Simulation summary

Crystal, Space group, Theory, Result
monoclinic LaAg(IO3)4, No. 9, r²SCAN+rVV10, number of 4d electrons per silver atom in filled states 9.9; band center ε_4d − E_VBM of occupied Ag states -1.11 eV; number of 5d electrons per lanthanum atom in filled states 1.1; band center ε_5d − E_VBM of occupied La states -4.17 eV; number of 4f electrons per lanthanum atom in filled states 0.2; band center ε_4f − E_VBM of occupied La states -2.99 eV
triclinic CsTlGeS3, No. 2, r²SCAN+rVV10, number of 5p electrons per cesium atom in filled states 6.0; band center ε_5p − E_VBM of occupied Cs states -7.70 eV; number of 6s electrons per thallium atom in filled states 1.9; band center ε_6s − E_VBM of occupied Tl states -3.83 eV; number of 6p electrons per thallium atom in filled states 0.9; number of 4s electrons per germanium atom in filled states 1.2
MgZnSi2O6, C2/c, r2SCAN meta-GGA, number of 3d electrons per zinc atom in filled states 9.9; band center ε_3d − E_VBM of occupied Zn states -3.97 eV; number of 3p electrons per silicon atom in filled states 0.9; band center ε_3p − E_VBM of occupied Si states -4.36 eV; number of 2p electrons per oxygen atom in filled states 5.3; band center ε_2p − E_VBM of occupied O states -2.59 eV
trigonal CaAg5SbO6, No. 163, r2SCAN meta-GGA, number of 4d electrons per silver atom in filled states 9.8; band center ε_4d − E_VBM of occupied Ag states -3.04 eV; number of 5s electrons per antimony atom in filled states 0.7; band center ε_5s − E_VBM of occupied Sb states -8.68 eV; number of 5p electrons per antimony atom in filled states 1.1; band center ε_5p − E_VBM of occupied Sb states -5.38 eV
triclinic Cr2SnV3(PO4)6, No. 1, r²SCAN+U, number of 3d electrons per chromium atom in filled states 4.2; mean energy of the filled chromium 3d states measured from the Fermi level -3.13 eV; number of 5s electrons per tin atom in filled states 0.6; mean energy of the filled tin 5s states measured from the Fermi level -10.71 eV; number of 5p electrons per tin atom in filled states 0.9; mean energy of the filled tin 5p states measured from the Fermi level -8.18 eV
Ca2Pt5Ga4, Fmmm, r2SCAN meta-GGA, number of 5d electrons per platinum atom in filled states 9.1; mean energy of the filled platinum 5d states measured from the Fermi level -3.74 eV; number of 4s electrons per gallium atom in filled states 1.3; mean energy of the filled gallium 4s states measured from the Fermi level -7.12 eV; number of 4p electrons per gallium atom in filled states 2.3; mean energy of the filled gallium 4p states measured from the Fermi level -3.80 eV
trigonal ordered W0.5Mo0.5Te0.5SeS0.5, No. 156, r²SCAN+rVV10, number of 5d electrons per tungsten atom in filled states 5.1; mean energy of the filled tungsten 5d states measured from the Fermi level -2.98 eV; number of 4d electrons per molybdenum atom in filled states 5.1; mean energy of the filled molybdenum 4d states measured from the Fermi level -3.62 eV; number of 5s electrons per tellurium atom in filled states 1.8; mean energy of the filled tellurium 5s states measured from the Fermi level -11.45 eV
tetragonal Sc5ZnIn4, No. 123, r2SCAN meta-GGA, number of 3d electrons per scandium atom in filled states 2.0; mean energy of the filled scandium 3d states measured from the Fermi level -1.58 eV; number of 3d electrons per zinc atom in filled states 9.9; mean energy of the filled zinc 3d states measured from the Fermi level -7.49 eV; number of 5s electrons per indium atom in filled states 1.2; mean energy of the filled indium 5s states measured from the Fermi level -6.02 eV
monoclinic C16H18, No. 15, r²SCAN+rVV10, number of 2p electrons per carbon atom in filled states 3.1; band center ε_2p − E_VBM of occupied C states -4.74 eV; number of 1s electrons per hydrogen atom in filled states 0.7; band center ε_1s − E_VBM of occupied H states -5.07 eV
Y3CF3, R-3, r2SCAN meta-GGA, number of 4d electrons per yttrium atom in filled states 1.6; mean energy of the filled yttrium 4d states measured from the Fermi level -3.90 eV; number of 2p electrons per carbon atom in filled states 3.4; mean energy of the filled carbon 2p states measured from the Fermi level -2.89 eV; number of 2p electrons per fluorine atom in filled states 5.6; mean energy of the filled fluorine 2p states measured from the Fermi level -8.69 eV
La6US12, R-3, r²SCAN+rVV10, number of 5d electrons per lanthanum atom in filled states 1.7; number of 4f electrons per lanthanum atom in filled states 0.2; band center ε_4f − E_VBM of occupied La states -1.00 eV; number of 6d electrons per uranium atom in filled states 2.9; number of 5f electrons per uranium atom in filled states 2.8; band center ε_5f − E_VBM of occupied U states -1.30 eV
Hf2Al3Ge3, P-4m2, r2SCAN meta-GGA, number of 4p electrons per germanium atom in filled states 2.7; mean energy of the filled germanium 4p states measured from the Fermi level -4.12 eV
tetragonal ordered SrAg2In0.5Al1.5, No. 115, r2SCAN meta-GGA, number of 4d electrons per silver atom in filled states 9.8; mean energy of the filled silver 4d states measured from the Fermi level -5.37 eV; number of 5s electrons per indium atom in filled states 1.3; mean energy of the filled indium 5s states measured from the Fermi level -5.58 eV; number of 5p electrons per indium atom in filled states 2.5; mean energy of the filled indium 5p states measured from the Fermi level -2.52 eV
cubic La3Al5S12, No. 230, r2SCAN meta-GGA, number of 5d electrons per lanthanum atom in filled states 1.6; number of 4f electrons per lanthanum atom in filled states 0.2; band center ε_4f − E_VBM of occupied La states -1.14 eV; number of 3p electrons per aluminum atom in filled states 1.6; number of 3p electrons per sulfur atom in filled states 4.8; band center ε_3p − E_VBM of occupied S states -1.96 eV
orthorhombic La4P3Cl, No. 65, r²SCAN+rVV10, number of 3p electrons per chlorine atom in filled states 5.3; mean energy of the filled chlorine 3p states measured from the Fermi level -6.85 eV
hexagonal Zr3Cu4Sn2, No. 189, r2SCAN meta-GGA, number of 4d electrons per zirconium atom in filled states 3.2; mean energy of the filled zirconium 4d states measured from the Fermi level -2.18 eV; number of 3d electrons per copper atom in filled states 9.7; mean energy of the filled copper 3d states measured from the Fermi level -3.28 eV; number of 5s electrons per tin atom in filled states 1.3; mean energy of the filled tin 5s states measured from the Fermi level -8.32 eV